DFT results

At the r2SCAN level, Pd2HfGa [Fm-3m] shows a mean atomic volume of 16.2 Å^3/atom.